Simulation summary

Task: estimate the LAK on r2SCAN geometries result for Zn<sub>2</sub>SnO<sub>4</sub> (P<sub>4122</sub>) with Mo/(Mo+Zn) = 3.12% (7.7×10²⁰ cm⁻³) (ordered neutral dopants, site CN = 6 (O neighbors), undoped-host lattice (r2SCAN), w/o SOC) (remark: not checked against measurements; one dopant per cell can't show mixed charge states).
Answer: number of free electrons per dopant atom 1

Task: estimate the transition-state theory with Eckart tunneling on ωB97M-V//ωB97X-D3(BJ) result for the gas-phase ligand exchange Ni(acac)2 + Al(CH3)3 → Ni(acac)(CH3) + Al(acac)(CH3)2 (acac: acetylacetonate) (remark: not checked against measurements; a ground state's spin is unsure; overstated, as the saddle lies below the reactants).
Answer: decadic logarithm of the reaction rate constant in cm³ per molecule per second at 100 °C in the high-pressure limit -10.3, decadic logarithm of the reaction rate constant in cm³ per molecule per second at 200 °C in the high-pressure limit -11.5, decadic logarithm of the reaction rate constant in cm³ per molecule per second at 300 °C in the high-pressure limit -12.4 and decadic logarithm of the reaction rate constant in cm³ per molecule per second at 400 °C in the high-pressure limit -12.9

Task: estimate the transition-state theory on HSE06-D3(BJ)//r2SCAN+rVV10 result for the etch step (*N)2Si(OH)2 + H2O(g) + H2O(g) → (*N)Si(OH)3 + *NH + H2O(g) (H2O breaking the Si-N back bond, with a second H2O as the proton's relay; once the site has reacted with 1 H2O) on a-Si<sub>3</sub>N<sub>4</sub> with 4.3 NH<sub>2</sub>/nm² and 4.3 NH/nm² (at the Si atom initially bonded to two O (1.63, 1.66 Å) and two N (1.75, 1.79 Å), 1.75 Å bond cleaved, 1.16 nm² surface cell) (remark: r2SCAN+rVV10 missed its lab check on barriers; its edge-sharing tetrahedra may be unusually reactive; one patch of a glass that a learned potential made; one site of one small amorphous model; the surface is metastable, as it has a lower form).
Answer: log₁₀ of the surface reaction rate constant k (s⁻¹) from the adsorbed state at 25 °C -21.2, log₁₀ of the surface reaction rate constant k (s⁻¹) from the adsorbed state at 250 °C -7.2 and log₁₀ of the surface reaction rate constant k (s⁻¹) from the adsorbed state at 600 °C 0.2

Q: What does HSE06 ΔSCF on r2SCAN+rVV10 geometries give for a surface O atom (bonded to 2 Al, and to Al of the adsorbate; accepting an H bond from O; level with the adsorbate-free surface's top heavy atom) beside the adsorbed product of the step O-AlMe2* → O-Al(CH2)* + CH4 (earlier: AlMe3 monomer binds at O-H and loses Me as CH4) on hydroxylated α-Al<sub>2</sub>O<sub>3</sub>(0001) termination with 15.3 μ-OH/nm² (θ = 0.73 nm⁻²) (remark: its lab check passed, but had no case like this; the product may have lower forms)?
A: The BE(O 1s) relative to E<sub>vac</sub> of the surface prior to adsorption (single-line experimental calibration) is 533.66 eV and the O 1s CLS relative to the substrate component is -0.50 eV.